DFT results

one B atom on a free-standing trigonal-prismatic (1H) WS₂ monolayer with one missing S in each face at the closest possible spacing by r2SCAN+rVV10 (remark: bonds of the sheet break open; only between two bound sites, not for getting free; leaving the opening costs more) → zero-point correction to the barrier to pass through the sheet from where it lands -0.01 eV